Computed values

Calculations on orthorhombic ordered Ta0.5Nb0.5RuCu2 (space group Pmm2) (uniaxially strained by +2% along [001]) with r2SCAN yield a longest distance from Ta to its first shell of neighbours of 2.757 Å and a mean transverse strain of -0.732 %.
Calculations on orthorhombic Se5 Ta2 (space group Pmmn) ((001) in-plane biaxial strain of -1%) with HSE06+D3 yield a longest distance from Ta to its first shell of neighbours of 2.634 Å and a strain normal to the (001) plane of 0.808 %.